DFT results

Crystal & Space group & System & lab value & Method & Remark & Result \\
\hline
MnP-type NiSi & Pnma & (100) surface, 5.1 Å film & - & WC & - & electronic DOS in a window of about ±0.2 eV centered on the Fermi energy 0.745 states/eV per atom \\
HfZrO$_4$ & #7 & neutral zirconium monovacancy, 24-site supercell & - & PBE & - & mean radial displacement of the defect's first coordination shell (positive outward) 0.211 Å; largest atomic shift in the host crystal 0.324 Å \\
rock-salt LiCl & Fm-3m & neutral H interstitial, 32-atom cell & - & WC & - & net spin magnetisation per cell 1 μ_B; largest local spin magnetic moment μ$_{spin}$ 0.427 μ_B \\
Tl$_3$Cl$_2$I & #187 & (11-20) surface, 4.6 Å thick & - & PBE & - & surface energy 0.07 J m-2 \\
SnGeO$_4$ & #109 & (110) surface, 4.7 Å thick & - & PBE & - & electron affinity (EA) 6.15 eV \\
GaAl$_2$As$_3$ & - & (100) surface slab, film thickness ~10 Å, {110}-oriented with respect to the parent cubic axes & - & HSE06@PBE & - & electron affinity (EA) 4.10 eV \\
CrSiS$_3$ & - & free-standing 2D crystal & - & WC & not the ground state; doubtful: it includes the strain energy of another functional's geometry & ΔH$_f$ -0.63 eV per atom \\
yellow TlI & - & free-standing 2D crystal, 1L & bulk TlI (Cmcm): band gap 2.79 eV & HSE06@PBE & - & calculated energy gap 3.40 eV \\
Zr$_2$Hf$_2$CN$_3$ & #139 & - & - & PET-OMAD-S (machine-learned potential) & - & ΔH$_f$ -1.75 eV per atom \\
PbCrO4 & Cmmm & - & - & MACE-MPA-0 (machine-learned potential) & - & lowest Γ-point phonon frequency excluding acoustic modes (imaginary reported as negative) 70.13 cm⁻¹ \\
epsilon-TaN & #189 & - & - & PBEsol & - & electronic DOS in a window of about ±0.4 eV centered on the Fermi energy 0.114 states/eV per atom \\
PdNiGaAs & Pmn21 & Ag substituting for Pd, 1 in 8 & - & PET-OMAD-S (machine-learned potential) & - & substitution energy 1.43 eV \\